Computed values

Q: What does DFT-PBEsol give for monoclinic Al5CuNi2Ru2 (P2/m)?
A: The near-Fermi-level density of states (DOS, window half-width ≈ 0.2 eV) is 0.352 states/eV per atom.

Q: What does DFT (LDA) give for δ-NbN (remark: doubtful)?
A: The near-Fermi-level density of states (DOS, window half-width ≈ 0.2 eV) is 0.453 states/eV per atom.